| Compound | System | Theory | Remark | Log10 of the rate constant of crossing the barrier in s⁻¹ (from the adsorbed state, 800 °C) | Log10 of the rate constant of crossing the barrier in s⁻¹ (from the adsorbed state, 1000 °C) |
|---|---|---|---|---|---|
| H-covered Si(111) | reaction SiCl4(g) + H* → SiCl3* + HCl(g) (exchange with a surface group; the two bonds swap partners) at a surface Si atom, 1.15 nm² cell | transition-state theory on HSE06-D3(BJ)//r2SCAN+rVV10 with a ωB97M-V cluster correction | not checked against measurements | -0.5 | 1.6 |